- C10H12N2O4 (P-1, #2): r2SCAN+D3(BJ) harmonic mean of the directional hole effective masses 1.868 m_0
- C8H7ClO2Ru (P-1, #2), ε_biax = +3% in the (001) plane, all other strains zero: r2SCAN+D3(BJ) average distance from each atom to its closest neighbor 1.226 angstrom, shortest Ru–neighbor distance in the first coordination shell 1.859 angstrom, longest Ru–X distance (X = first-shell neighbor) 1.861 angstrom
- CdGaSbS (R3m, #160): SevenNet-l3i5+D3(BJ) (machine-learned potential) second-order elastic constant C44 14.64 GPa, ν_VRH 0.344, longitudinal sound velocity v_l (polycrystalline) 3.587 km s⁻¹, transverse sound velocity v_t of the polycrystalline aggregate 1.749 km s⁻¹, elastic-constant Debye temperature T_D 195.6 K
- ScB3N4 (P-43m), P-43m order: B3PW91 onset of the high-absorption region (α ≥ 10/μm) 5.322 eV, optical reflectance for 589 nm light 16.21 %, n(589 nm) 2.348, Im(ñ) at 589 nm 0.000, n(193 nm) 3.349, Im(ñ) at 193 nm 0.513
- Sc4Co2Cu (R-3m): PBEsol formation enthalpy -0.24 eV per atom
- intermetallic MgY2Ni9 (R3m, #160): HSE06 DOS within ~0.4 eV of E_F 0.267 states/eV per atom, DOS spin polarization near E_F 5.18 %, largest local magnetic moment (spin contribution) 0.678 μ_B
- C8H6BrN (P-1, #2): GLLB-SC effective mass of electrons 4.59 m_0
- B5AlN4P2 (R3, #146), -0.5% (0001) biaxial strain: r²SCAN harmonic mean of the directional hole effective masses 0.789 m_0, energy difference ΔE with respect to the unstrained lattice 1.026 meV/atom, mean in-plane normal stress in the tension-positive convention -3.433 GPa
- intermetallic TiNi2Pt (P4/mmm, #123), -3% (001) biaxial strain: rSCAN average v_F 3.272 10⁵ m/s
- PbGe4SiN8 (I-4, #82), -0.8% [001] uniaxial strain: TASK calculated band gap E_g 2.20 eV
- intermetallic Cu7Sn (Fm-3m, #225): GFN1-xTB (tight binding) volume 14.0 Å³ per atom
- K3SbO4 (Imm2): PBEsol effective mass of electrons 0.50 m_0
- intermetallic TmMn2Sn2 (I4/mmm, #139): PBEsol+U+SOC total magnetic moment per atom 1.19 μB per atom
- ordered GeS0.5Se0.5 (Pmn21, #31), +0.8% (010) biaxial strain: r2SCAN+rVV10 (remark: doubtful) effective mass of electrons 0.30 m_0
- ZrTi2MoN4 (zirconium titanium molybdenum nitride) (R3m, #160), -0.5% (0001) biaxial strain: r²SCAN energy difference ΔE with respect to the unstrained lattice 0.842 meV/atom, mean in-plane normal stress in the tension-positive convention -2.218 GPa
- Zn3CdHg2S6 (zinc cadmium mercury sulfide) (P1, #1): MACE-MPA-0 (machine-learned potential) formation enthalpy -0.55 eV per atom
- LaYScAlO6 (R3, #146), ε_biax = +1.6% in the (0001) plane, all other strains zero: HSE06 calculated direct band gap 5.978 eV
- Cd4Zn4Se7Te (P3m1, #156): BEEF-vdW (remark: doubtful: it includes the strain energy of another functional's geometry) formation enthalpy -0.59 eV per atom
- Cr5NiS8 (chromium nickel sulfide) (P2/m, #10): HSE06 (remark: doubtful) calculated band gap E_g 0.00 eV
- Hg3ZnSe4 (Amm2): MACE-MPA-0 (machine-learned potential) volume 29.0 Å³ per atom
- C13H6S12 (P-1, #2), at 0.5 gigapascals: HSE12 effective mass of electrons 2.87 m_0
- intermetallic Lu3PdNi2 (P4/mmm, #123), -2% (100) biaxial strain: PBEsol DOS within ~0.2 eV of E_F 0.590 states/eV per atom, energy difference ΔE with respect to the unstrained lattice 7.703 meV/atom, mean in-plane normal stress in the tension-positive convention -3.543 GPa
- SnSeO5 (C2/c, #15): DSH calculated direct band gap 5.391 eV, optical transition energy (median) 12.89 eV
- intermetallic RuSn8 (P-62m, #189): PBEsol+DMFT largest persistent d-electron local moment in the paramagnet 0.081 μ_B, maximum instantaneous local moment of a d shell 1.443 μ_B, quasiparticle mass renormalization 1.033
- intermetallic Ti3Mo5 (Pbam, #55): EAM (force field) compression modulus 157 GPa
- LiH3NI (P21): rSCAN effective mass of electrons 0.39 m_0
- intermetallic CePt4In (F-43m, #216), ε_biax = +2% in the (001) plane, all other strains zero: rev-vdW-DF2 (remark: doubtful: the average over energy may be far from the value at the Fermi level itself, and can even change the other way) DOS within ~0.2 eV of E_F 1.273 states/eV per atom
- intermetallic TaAg (P4/mmm, #123): PET-OMat-S (machine-learned potential) volume 17.6 Å³ per atom
- PbCdS2 (P3m1), on the lattice of PbCdSe2: PBEsol (remark: doubtful: a control may not isolate what it is meant to, or may not be quite as described) harmonic mean of the directional hole effective masses 0.857 m_0
- CrFeSe2F2 (Pm, #6): r2SCAN-L DOS within ~0.2 eV of E_F 0.335 states/eV per atom, DOS spin polarization near E_F -6.43 %, largest local magnetic moment (spin contribution) 2.963 μ_B
- ordered In0.75Ga0.25Sb (I-42m, #121): PET-OMat-S (machine-learned potential) compression modulus 37 GPa
- Ti2V4MoWGe4 (Cm): HSE06 volume 14.8 Å³ per atom